gas-phase electron-impact dissociative ionization e + Bi(NH<sub>2</sub>)<sub>2</sub> → Bi(NH<sub>2</sub>)⁺ + NH<sub>2</sub> + 2e by r2SCAN-D4//ωB97X-D3(BJ) (remark: not checked against measurements) → E<sub>th</sub> (thermochemical, 0 K) 9.25 eV
non-crystalline In–Ga–Zn oxide with [In]:[Ga]:[Zn] = 3:2:1, O atom (bonded to 1 In and 2 Ga at 1.81 to 2.16 Å), defect-free, melt-quenched sample 1 by r2SCAN with semicore states (remark: such values missed their lab check; a learned potential made the glass; the sign means little, as η is near 1) → ¹⁷O NMR quadrupolar coupling parameter C_Q -4.01 MHz
CH<sub>2</sub>CCHCCH* dissociation to CH<sub>2</sub>CCHCC* + H* on the RhAl(110) surface exposing both Al and Rh by rev-vdW-DF2 → C-H bond length in the transition state (breaking bond) 1.61 Å, ν<sub>imag</sub> of the transition state (magnitude, slab frozen) 822 cm-1, net adsorbate charge at the transition state from Bader analysis -1.94 e, ZPE correction to the forward barrier -0.15 eV
self-trapped holes (a peroxide at charge +2) in amorphous In-Ga-Zn oxide (In:Ga:Zn = 5:1:6), on atoms within a few Å of an O site at the top of the valence band, originally bonded to Zn at 1.96 Å, Zn at 1.98 Å, Zn at 2.00 Å, In at 2.15 Å, Fermi level at the conduction band minimum, against the perfect film by HISS (remark: a learned potential made the glass; not checked against measurements, and a related check on crystals missed; a single hole may be bound too weakly; one site in one model; includes a lasting rearrangement of the glass; a lower form of another sort isn't counted) → E<sub>f</sub> (q = +1) 2.54 eV
gaseous InCl2(dmae), name: dichloro(2-dimethylaminoethoxo)indium by binary-encounter-Bethe (BEB) theory on Hartree-Fock orbitals with an ωB97M-V threshold (remark: not checked against measurements) → total electron-impact ionization cross section at 10 eV 0.0489 Å², total electron-impact ionization cross section at 12 eV 0.327 Å², total electron-impact ionization cross section at 15 eV 2.34 Å², total electron-impact ionization cross section at 20 eV 6.90 Å², total electron-impact ionization cross section at 30 eV 14.0 Å², total electron-impact ionization cross section at 50 eV 20.6 Å²
Si(110)–SiO<sub>2</sub> interface, Si atom (bonded to 4 Si at 2.33 to 2.38 Å; 3.8 Å from the defect's centre; 8.5 Å into the Si from the interface) at a Si vacancy (charge -1; spin moment 1 μB; 6.7 Å into the Si from the interface) in a stack by HSE06 ΔSCF (remark: atoms' shifts narrowly missed their lab check; one small model of the interface; the mean of any spin-split line; the frozen core made Si's shifts 12% too large in test molecules) → BE(Si 2p) − mean BE(Si 2p inside defect-free Si) -0.46 eV
clean W(110), ordered monolayer of the alcohol C18H38O (R-OH → RO* + ½ H2, R = octadecyl) by r2SCAN+rVV10 on rev-vdW-DF2 geometries (remark: not checked against measurements; a small difference, which magnifies errors) → differential reaction energy per molecule from 3.54 to 4.04 molecules/nm² (negative = favorable) -2.4 eV, differential reaction energy per molecule from 4.04 to 4.72 molecules/nm² (negative = favorable) -2.8 eV
rhombohedral lithium tantalate (#161), LiNbO<sub>3</sub> prototype, uniaxial deformation normal to the (10-10) plane, zero transverse strain by PBEsol → true stress at 9.4% elongation 12.3 GPa, true stress at 9.8% elongation 12.2 GPa, true stress at 10.5% elongation 11.9 GPa, true stress at 12% elongation 11.3 GPa
monoclinic CuAl (#12), randomly distributed substitutional Al on Cu sites, Cu-site fraction 24%, overall site fraction 12.0/100, no phonons, direction-averaged by PBEsol + Kubo-Greenwood (remark: not checked against measurements) → electrical resistivity in the T → 0 limit 42.5 uOhm cm, concentration-normalised residual resistivity of the defects 3.5 μΩ cm per % of sites
clean TiO<sub>2</sub> anatase (101), ordered monolayer of the thiol C2H6S (R-SH → RS* + H*, R = ethyl, H* on a surface anion), 3.45 molecules/nm², 2 per cell by BEEF-vdW on rev-vdW-DF2 geometries (remark: not checked against measurements; protons moved, so the layer isn't quite the equation's product) → energy change per molecule on reaction of the gas with the uncoated surface (negative if energy is released) -0.63 eV
β-Si<sub>3</sub>N<sub>4</sub>(0001) surface terminated with 6.0 NH<sub>2</sub> and 6.0 NH per nm², band of the rock of NH2 bonded to Si (the lower in wavenumber of 2 such; one mode per cell) at the reacting site after the step N-MoF5* + N2H4 → N-MoF4(NHNH2)* + HF (earlier: MoF6 binds at N-H and loses F as HF; one surface proton had also moved), computational cell 1.5 nm² in area by r2SCAN+rVV10 (remark: such values missed their lab check in r2SCAN+rVV10; the product may have lower forms; less sure, as it couples to atoms that were held) → harmonic vibrational wavenumber ν̃ 792 cm-1, harmonic frequency with H replaced by D 616 cm-1
H migration toward the interior of NiSi at its Ni/Si-terminated (111) facet, axes b < a < c, 1.3 H atoms/nm², from its most stable site up to 2.15 Å deep to that 2.15 to 4.3 Å deep, no tunneling by r2SCAN+rVV10 + harmonic transition-state theory on rescaled rev-vdW-DF2 geometries and vibrations (remark: not checked against measurements) → common logarithm of the first-order rate constant (s⁻¹) at 200 °C 9.1, common logarithm of the first-order rate constant (s⁻¹) at 300 °C 9.8, common logarithm of the first-order rate constant (s⁻¹) at 400 °C 10.3
half-monolayer (2×1) phase of O in triply coordinated sites on Mo(110), O atom (bonded to C, and to 2 Mo of the surface) of intact adsorbed benzaldehyde, 0.89 nm⁻² coverage by PBEsol ΔSCF on r2SCAN+rVV10 geometries (remark: its lab check passed, but had no case like this) → oxygen 1s electron binding energy below the Fermi level after calibration against a single experimental peak 531.11 eV
an isolated pair of neutral I and Tl atoms, lowest electronic state found, classical scattering by the repulsive part of the potential, by centre-of-mass energy by scalar-relativistic r2SCAN (remark: not checked against measurements) → momentum-transport cross section for collisions at 100 eV 6.10 Å², momentum-transport cross section for collisions at 300 eV 4.01 Å², momentum-transport cross section for collisions at 1000 eV 2.34 Å², momentum-transport cross section for collisions at 3000 eV 1.30 Å²
non-crystalline In–Ga–Zn oxide with [In]:[Ga]:[Zn] = 1:3:2, O atom (neighbours Ga at 1.82 Å (which has 3 O), Ga at 1.93 Å (4 O), Zn at 2.11 Å (4 O); 1.92 Å from the defect) at an O vacancy (charge +1; the missing O was bonded to 3 Ga; nearest metals Ga at 1.7 Å, Ga at 1.8 Å, Ga at 1.9 Å, Zn at 3.5 Å and Zn at 3.5 Å) by r2SCAN (remark: a learned potential made the glass; this form is never the stable one in HSE06) → s-projected atomic spin population (PAW sphere) 0.007 electrons, p-projected spin density integrated over the atomic PAW sphere 0.080 electrons
gas-phase dissociative ionization e⁻ + CuMe2 → CuMe⁺ + CH3 + 2 e⁻ by CCSD(T)//ωB97X-D3(BJ) (remark: not checked against measurements) → E<sub>th</sub> (thermochemical, 0 K) 9.75 eV